* LiAlSiO4 [Imma]: r2SCAN meta-GGA elastic shear modulus 142.6 GPa, Young's modulus 348 GPa
* IrO2 [P42/mnm]: DFT (PBE) elastic shear modulus 104 GPa, Young's modulus 275 GPa
* Eu2NiCuAs2 [Pc]: r2SCAN meta-GGA elastic shear modulus 44 GPa, Young's modulus 110 GPa
* ZrGeTe4 [Cmc21]: r2SCAN+rVV10 elastic shear modulus 20 GPa, Young's modulus 49 GPa
* Hf3Os2Ir [P-3m1]: r2SCAN meta-GGA elastic shear modulus 40 GPa, Young's modulus 113 GPa
* CsRbSe [P4/nmm]: r2SCAN+rVV10 elastic shear modulus 6 GPa, Young's modulus 15 GPa
* SrI2 [Pnma]: r2SCAN meta-GGA elastic shear modulus 7 GPa, Young's modulus 19 GPa
* NaO3 [Imm2]: r2SCAN+rVV10 elastic shear modulus 13 GPa, Young's modulus 35 GPa